r2SCAN+SOC run on Ni2AgAu [P2/m] finished: total magnetic moment per atom = 0.29 μB/atom
rMS-RPBEl run on MgNbCuNi [No. 216], in the MgNbIrNi lattice finished: total magnetic moment per atom = 0.00 μB/atom
HISS run on PdCo8 [I4/mmm] finished: total magnetic moment per atom = 1.85 μB/atom
PBEsol+SOC run on TiAlO3 [No. 148] finished: total magnetic moment per atom = 0.20 μB/atom
DFT-HSE06 run on CrCuTe4 [No. 10] finished: total magnetic moment per atom = 0.51 μB/atom
DFT-PBEsol run on Gd3GaO [No. 221], under uniaxial strain of -3.6% in the [001] direction, other dimensions fixed (remark: not the ground state) finished: total magnetic moment per atom = 4.26 μB/atom
DFT-r2SCAN run on CrTiSi3C5 [P3m1], +1% biaxial strain in the (0001) plane, other dimensions held finished: total magnetic moment per atom = 0.20 μB/atom
PBEsol+SOC run on TaRhNiMn [No. 119] (remark: not the ground state) finished: total magnetic moment per atom = 0.82 μB/atom
LDA+U run on ZrVBr6 [P-31m] finished: total magnetic moment per atom = 0.00 μB/atom
DFT-PBEsol run on Ti3CoRh2 [No. 123] finished: total magnetic moment per atom = 0.09 μB/atom
DFT-r2SCAN run on CoNi3 [No. 166], +0.8% (0001) biaxial strain finished: total magnetic moment per atom = 0.99 μB/atom [experiment: unstrained Co0.25Ni0.75 (alloy, Fm-3m): saturation moment per atom = 0.89 μB]
DFT-r2SCAN run on Ca2FeO3 [No. 71] (remark: not the ground state) finished: total magnetic moment per atom = 0.00 μB/atom